Computed values

formula, symmetry, theory, result
monoclinic Mn5SnCl12, C2/m, r2SCAN+U+rVV10, volume 23.9 Å³/atom
Tl2Pb2Te3, C2/c, HSE06, theoretical least direct gap 1.18 eV; theoretical band gap with spin-orbit coupling 0.63 eV